AmCm3V4O16 (C222); DFT (r2SCAN); occupation number n_5f per Cm atom: 7.1; ε_5f − E_VBM (Cm, occupied states): -1.76 eV; V 3d PDOS per atom integrated over occupied states: 2.9; occupied V 3d band center relative to the valence band maximum: -4.95 eV; O 2p PDOS per atom integrated over occupied states: 4.8; occupied O 2p band center relative to the valence band maximum: -3.96 eV